First-principles data

Crystal & Case & Functional & Remark & Result \\
\hline
gaseous Mg(OH)(dmap)⁻ & doublet, anion of: (1-dimethylamino-2-propoxo)(hydroxo)magnesium & ωB97X-D3(BJ) & the ion is at best metastable & charge on the Mg atom from Hirshfeld population analysis (HPA) 0.00 e; Hirshfeld (stockholder) charge of coordinated OH -0.46 e; Hirshfeld charge on the 1-dimethylamino-2-propoxo ligand -0.54 e; Hirshfeld atomic spin population of magnesium 0.80; Hirshfeld fragment spin population ρ_spin of the hydroxo ligand 0.06; Hirshfeld spin population on the 1-dimethylamino-2-propoxo ligand 0.14 \\
gaseous MgCp2(OH2)⁺ & doublet, cation of: aquabis(cyclopentadienyl)magnesium & ωB97X-D3(BJ) & - & charge on the Mg atom from Hirshfeld population analysis (HPA) 0.51 e; least positive Hirshfeld charge on one cyclopentadienyl ligand -0.09 e; most positive Hirshfeld charge on one cyclopentadienyl ligand 0.34 e; ligand charge (Hirshfeld), aqua 0.24 e; Hirshfeld atomic spin population of magnesium 0.02; lowest Hirshfeld spin population on one cyclopentadienyl ligand 0.15 \\